1. Y6Rh2AsTe3 (C2/m): r2SCAN+rVV10 ρλ product along the least favorable axis 32.9 ×10⁻¹⁶ Ω m²
2. Ti3Mo2Si3 (Amm2): r²SCAN ρλ product along the least favorable axis 39.9 ×10⁻¹⁶ Ω m², transport spin polarization Pt 6 %